MgCd2HgS4 (No. 156) by hybrid DFT (HSE06) -> volume 25 Å³ per atom
Na2CaSiSe4 (No. 121) by DFT-PBEsol -> volume 26 Å³ per atom
FeCo2Ni (No. 10) by DFT (r2SCAN) -> density of states within about 0.2 eV of the Fermi level 0.713 states/eV per atom, mean Fermi velocity 3.529 10⁵ m/s, spin polarisation near the Fermi level -62.97 %, largest spin moment on one atom 2.843 μB
GdInS2 (No. 166) by DFT (r2SCAN) -> lowest optical phonon at the zone centre (negative if imaginary) 38.52 cm⁻¹
Ag2SiS3 (Cc) by PET-OMat-S (machine-learned potential) (remark: without LO-TO splitting) -> highest zone-center phonon 548 cm⁻¹
InAl2P3 (No. 12), under an applied pressure of 1.5 GPa by DFT (r2SCAN) (remark: doubtful) -> hole mass (harmonic mean over directions) 0.365 m_e
C11H8BrN3O (P-1) by DFT (LDA) (remark: doubtful) -> electron effective mass 3.17 electron masses
ZnCl2, atomically thin sheet by MACE-MPA-0 (machine-learned potential) -> mean in-plane Young's modulus of the sheet 14.46 N/m